{"formula": "Zr2TiNiSi4", "sg": "Pm", "xc": "DFT (PBEsol)", "lowest optical phonon frequency at Γ (imaginary shown as negative) [cm⁻¹]": 129.4, "e-ph coupling constant": 0.578, "mean free path l_e of conduction electrons at 300 K [nm]": 3.288}
{"formula": "Zn6SeSTe4", "sg": "I222", "case": "-2.4% biaxial strain in the (010) plane", "xc": "DFT (PBEsol)", "lowest optical phonon frequency at Γ (imaginary shown as negative) [cm⁻¹]": 40.43}